compound & symmetry & system & functional & result \\
\hline
NiTi2NbN5 (nickel titanium niobium nitride) & R3m, #160 & - & r2SCAN & magnetic moment per atom 0.00 μB per atom \\
RbTiTe2 (rubidium titanium telluride) & C2/c, #15 & (110) face & r2SCAN & surface energy σ 0.11 J m-2 \\